reaction cyclo[CH(Si)CHCHCHCH]* → (Cp)* + Si* on Si-terminated MnP-type RhSi(011) (axes b < a < c) / rev-vdW-DF2 / Si-C distance in the transition state (breaking bond): 2.59 Å / magnitude of the transition state's imaginary frequency (rigid slab): 246 cm-1 / net Bader charge on the adsorbate in the transition state: -0.29 e / zero-point correction to the forward barrier: -0.05 eV
dissociation of cyclic CH(SiH)CHCHCHCH* into (Cp)* + SiH* on Si-terminated CoSi$_2$(111) / rev-vdW-DF2 (remark: the barrier may be too low, as DFT didn't follow the whole path) / Si-C distance in the transition state (breaking bond): 2.91 Å / magnitude of the transition state's imaginary frequency (rigid slab): 97 cm-1 / net Bader charge on the adsorbate in the transition state: -0.54 e / zero-point correction to the forward barrier: -0.05 eV